Computed values

Ge2Al2O5 (P-3m1), at the lattice parameters of Ge2Ga2O5 | LDA | calculated band gap 0.49 eV